indium monobromide, ultrathin sheet
functional: rSCAN
ionization energy: 5.24 eV

CdTe, (110) film, about 9 Å thick, with S for the outermost Te
functional: HSE06@PBE
ionization energy: 5.95 eV

trigonal ordered Cd₀.₅Zn₀.₅S (P3m1), (11-20) face, 5.9 Å thick film
functional: PBE+D3
ionization energy: 6.15 eV

rhombohedral sodium lanthanum oxide (R-3m), (11-20) face, 7.2 Å thick film
functional: DFT-r2SCAN
ionization energy: 3.84 eV

orthorhombic GaAl₂As₃ (Imm2), (0 1 0) face, 6.0 Å thick film
functional: PBE+D4
ionization energy: 4.98 eV

HfSSe, neutral Hf-site vacancy (V_Hf) (next to 4 S and 2 Se) in a sheet, supercell size: 27 atoms
functional: DFT-PBEsol
remark: doubtful
ionization energy: 6.24 eV

rhombohedral ordered In₀.₆Ga₀.₄P₀.₈As₀.₂ (R3m), (11-20) face, 8.2 Å thick film
functional: DFT-PBEsol
ionization energy: 5.12 eV

InGa3AlP5 (R3m), (11-20) surface, 7.8 Å film
functional: DFT-HSE06
ionization energy: 5.85 eV